[r²SCAN] calcium yttrium oxide CaY2O4 [Fd-3m]: crystallographic density Dx = 4.23 g/cm3, formation energy ΔEcp relative to the most competing phases = 56 meV per atom, cohesive energy Ec = 6.72 eV atom⁻¹
[r2SCANh] CaGeO3 wollastonite [P-1]: static dielectric constant ε0 = 7.4; vs measured: CaGeO3 (phase not stated): static permittivity 8.9 (ceramic, at 10 GHz)
[HSE06] langasite-type BNGS: calculated Eg = 5.25 eV
[r²SCAN] Co5Ga intermetallic [C2/m]: heat of formation = -0.02 eV atom⁻¹
[r²SCAN] gallium selenide Ga3Se4 [Fd-3m]: heat of formation = -0.50 eV atom⁻¹
[r2SCAN+U] Bi2NiO6 [P312] (remark: without LO-TO splitting): maximum zone-center phonon frequency (no LO-TO splitting) = 591 cm⁻¹
[Boltzmann equation in r2SCAN] Cu2ZnSiTe2Se2 [C2], temperature: 300: orientationally averaged κ_lat at 300 K from r2SCAN = 3.8 W m-1 K-1, lattice thermal conductivity along the least conductive direction at 300 K (BTE, r2SCAN) = 3.32 W m-1 K-1, r2SCAN Boltzmann-transport lattice thermal conductivity anisotropy (highest/lowest direction) at 300 K = 1.30, mean relative phonon linewidth at 300 K (BTE, r2SCAN) = 2.81 %, fractional contribution of intermode tunnelling to κph at T = 300 K from the phonon Boltzmann equation in r2SCAN = 2.94 %
[r²SCAN] Rb2SiAs2 [Ibam]: heat of formation = -0.58 eV atom⁻¹
[HSE06] DySb3S6 [P21/m] (remark: 4f levels left out): calculated direct band gap = 1.52 eV, calculated electronic band gap Eg with SOC included = 1.49 eV
[isotropic Eliashberg theory in r2SCAN] YCBr [C2/m]: isotropic Migdal–Eliashberg critical temperature = 6.1 K; vs measured: superconducting temperature 5 K
[r²SCAN] Ce3Al intermetallic [P63/mmc]: K0 = 37 GPa
[phonons at Γ and the response to a field (r2SCAN)] potassium zirconium selenide K2ZrSe3 [Cmc21]: AMSET input static dielectric constant ε0 = 9.5, effective energy of the polar optical phonons = 21 meV
[evGW0 from r2SCAN] MgGa2SiN4 [Pmn21]: Eg^dir (evGW₀) = 5.19 eV
[r2SCAN+U] iron oxide Fe17O18 [P-1]: average volume per atom = 10.3 Å3/atom
[a photodiode's simulation (drift-diffusion, with HSE06's gap and AMSET on r2SCAN's bands)] cadmium tin oxide Cd2Sn3O8 [C2/m], wavelength: 300, thickness: 2000, diameter: 80, bias: 5, gap: HSE06, bands: semilocal: photodiode cut-off frequency = 7.73 GHz, QE (λ = 300 nm) = 100 %, bandwidth × quantum efficiency = 7.73 GHz, photocurrent density at saturation = 542.2 A/cm²
[r2SCAN+U] spinel manganese orthotitanate [Fd-3m]: crystallographic density Dx = 4.53 g/cm3, formation energy ΔEcp relative to the most competing phases = 26 meV per atom; vs measured: density 4.49 g/cm³ (β, cubic spinel, X-ray density)